Simulation summary

We ran SevenNet-0 (machine-learned potential) on ZrHf$_{2}$GeO$_{8}$ (Pmm2) and found that its V/N is 11.2 Å³/atom.